O₃W (#6)
functional: r²SCAN
cohesive energy with SOC: 6.27 eV atom⁻¹
measured: O3W (P21/c): cohesive energy 2439.8 kJ/mol, or 6.3217 eV per atom (atomisation enthalpy at 298 K)

IrRhSe₆ (#2)
functional: HSE
computed direct band gap: 0.60 eV
computed SOC-corrected band gap: 0.46 eV
computed lowest direct bandgap including spin-orbit interaction: 0.60 eV

C₁₈H₁₀Ca₂CuO₁₄ (#2)
functional: HSE
computed direct band gap: 3.58 eV

AuInSe₂ (#113)
functional: r²SCAN+rVV10
cell volume per atom: 26.8 Å3/atom

AuSn4SeS2 (P2/m)
functional: r²SCAN
bare intraband plasma frequency ħω_p: 4.19 eV
smallest principal value of unscreened ħω_p: 4.04 eV
lowest plasmon energy: 15.75 eV
−ε′/ε″ (633 nm): 0.17
solar absorptivity of the opaque material: 38 %
visible light transmittance of a 10 nm film: 20 %

HfLa₆O₁₂ (#148)
functional: r²SCAN
free-carrier plasma frequency: 0.61 eV
Fermi-surface rms average of vF: 0.78 ×10⁵ m/s
λ × ρ0: 112 ×10⁻¹⁶ Ω m²
minimum plasma frequency: 0.54 eV
maximum plasma frequency: 0.73 eV
ρλ along the most favorable axis: 83.3 ×10⁻¹⁶ Ω m²

MnO₄Se (#31)
functional: r²SCAN+U
conduction-band density-of-states effective mass: 0.47 m₀
electron effective density of states (Nc) at 300 K: 8.2e+18 per cm³
ΔE to next CB (same spin): 1.13 eV
hole effective mass: 9.4 m₀
DOS effective mass m*_DOS (holes): 11 m₀
effective density of states for holes at T = 300 K: 8.5e+20 per cm³

CuNiTeO6 (P42nm)
functional: r²SCAN+U
electron effective mass: 1.20 m₀

AgBr₆MnSc (#163)
functional: r²SCAN+U+rVV10
magnetic moment: 0.00 μ_B/atom

Cs₃S₆UY₂ (#12)
functional: HSE
computed band gap Eg: 0.77 eV

Ga₂S₃ (#14)
functional: r²SCAN
effective electron mass at 11° to the a direction: 0.54 m₀
electron mass 11° off the ab-plane normal: 0.98 m₀
electron effective mass along [010]: 1.6 m₀

CaNiO₈Os₂ (#65)
functional: r²SCAN+U
computed SOC-corrected band gap: 0.00 eV